According to r²SCAN, AuAsO4 in C2/c has a V/N of 15.3 A^3/atom.

According to r²SCAN, the dilute limit of Fe doping in body-centered cubic columbium (remark: it replaces Nb) has an enthalpy of solution from the pure element of 0.45 eV, a ΔH_soln (at solute saturation) of 0.51 eV, a misfit volume ΔV of -6.7 Å³ per solute atom and an impurity magnetic moment of 2.3 Bohr magnetons.

According to r²SCAN+rVV10 with HSE06 band edges, interstitial H in 2H-MoSe2 in P63/mmc (in the growth that favours it most) (remark: The perfect crystal gains by a distortion that a defect or a carrier set off in another calculation, so it is probably unstable at 0 K, and these numbers are for the undistorted form) has a defect formation energy with E_F halfway between the VBM and CBM of 1.69 eV.

According to DD-RSH-CAM, an oxygen monovacancy (VO) in O16 Sr2 Zr7 in R-3, #148 (site 6c at 0 0 0.43) has a transition level (2+/0) above E_v of 5.05 eV and a transition level (2+/0) below E_c of 1.78 eV.

At the r²SCAN+rVV10 level, the (3 1 -1) face of Al2(SO4)(OH)3Cl·6H2O in C2/c, #15 (H (out of O2H3) termination above 2 H, half a plane of O, H, O2H2 (out of O2H3) and OH) shows a surface energy of 0.49 J/m^2.

According to r²SCAN+rVV10, the (0 0 1) face of FeTe (ferrous telluride) in Cmme, #67 (Te termination above 2 Fe) has an energy per unit area to cleave the crystal of 22.5 meV/Å^2 and a tensile surface stress τ averaged over in-plane directions of 0.0 N/m.

At the r²SCAN with HSE06 band edges level, an oxygen monovacancy (VO) in O9 Sc4 Sr3 in R3, #146 (site 9b at 0.01 0.57 0.03, in the growth that favours it most) (remark: The perfect crystal gains by a distortion that a defect or a carrier set off in another calculation, so it is probably unstable at 0 K, and these numbers are for the undistorted form) shows a defect formation energy with E_F halfway between the VBM and CBM of -2.05 eV.

According to r²SCAN+rVV10, the dilute limit of Mn doping in rhombohedral elemental antimony in R-3m, #166 (remark: it replaces Sb) has an enthalpy of solution from the pure element of 0.57 eV, a ΔH_soln (at solute saturation) of 1.05 eV, a misfit volume ΔV of -15.8 Å³ per solute atom and an impurity magnetic moment of 4.3 Bohr magnetons.

At the HSE level, the (1 0 0) face of α-cupric iodate (O termination above O and O, from the bulk band edges) shows an ionization energy of 8.22 eV.

According to HSE, silicon incorporated on the scandium sublattice (SiSc) in cubic scandium sesquioxide in Ia-3, #206 has a transition level (+/-) above E_v of 5.08 eV and a transition level (+/-) below E_c of 0.61 eV.

At the HSE level, silicon incorporated on the aluminum sublattice paired with titanium incorporated on the aluminum sublattice (SiAl–TiAl) in alpha-aluminum(III) oxide shows a binding energy for Fermi energy at the valence band edge (positive means attraction) of -0.36 eV, a binding energy for Fermi energy at mid-gap (positive means attraction) of 0.11 eV and a binding energy for neutral pair from neutral constituents (positive means attraction) of 1.97 eV.

According to HSE, Ti on Hf's site next to interstitial F in monoclinic HfO2 in P21/c (remark: Ti_Hf–F_i can rearrange into a lower defect; shallow levels aren't counted) has a lowest stable charge state of -3 e.

According to r²SCAN, the (0 1 1) face of Al5 La1 Ni2 in Immm, #71 (half a plane of La termination above Al) has a shift of the outer La atoms toward the vacuum, relative to the slab midplane of -0.31 Å.

At the HSE level, chlorine incorporated on the oxygen sublattice paired with fluorine incorporated on the oxygen sublattice (ClO–FO) in wurtzite zinc monoxide shows a μ_spin(q = +2) of 0 Bohr magnetons.

At the r²SCAN with HSE06 band edges level, Al on Zn's site in MgZn4S5 in P3m1 (site 1b at 1/3 2/3 0.7, in the growth that favours it most) shows a defect formation energy with E_F halfway between the VBM and CBM of -0.31 eV.

At the r²SCAN+rVV10 level, the (1 1 1) face of rock-salt scandium monoantimonide in Fm-3m, #225 (half a plane of Sc termination above Sb) shows a surface energy of 1.58 J/m^2.

According to r²SCAN+rVV10, the (10-12) surface of Cd2TeSe in P3m1 (ending in half a plane of Se over Cd, from the bulk band edges) has an EA of 5.55 eV.

At the r²SCAN level, the (1 0 0) face of Ba2SmCu3O7 (Sm123) in Pmmm, #47 (Ba2SmO2 termination above Cu3O5) shows an electron work function of 1.42 eV.

According to r²SCAN, enargite Cu3AsS4 has a calculated electronic band gap of 0.16 eV. When Cu3AsS4 (Pmn21) is measured, the band gap is 1.28 eV (enargite).

According to HSE, silicon incorporated on the germanium sublattice paired with a hydrogen interstitial (Si_Ge–H_i) in hexagonal germanium(IV) oxide (remark: the host may rearrange around Si_Ge–H_i(-1)) has a metastable acceptor level (0/-) above E_v of 4.39 eV and a metastable acceptor level (0/-) below E_c of 1.08 eV.

At the r²SCAN+rVV10 level, Ag2 Hg1 Se3 Sn1 Te1 in Cm, #8 shows a bandgap calculated with spin–orbit coupling (SOC) of 0.00 eV.

At the r²SCAN level, the (1 1 0) face of Ca3 Ga2 N4 in C2/c, #15 (Ca termination above N) shows a shift of the outer Ca atoms toward the vacuum, relative to the slab midplane of -0.03 Å.

At the r²SCAN level, aluminum incorporated on the zinc sublattice paired with a zinc monovacancy (AlZn–VZn) in zinc-blende ZnSe in F-43m, #216 shows an acceptor level (0/-) above E_v of 0.20 eV.

According to r²SCAN, the (0 1 0) face of double perovskite Ca2InNbO6 (O termination above O, from the bulk band edges) has an EA of 3.32 eV.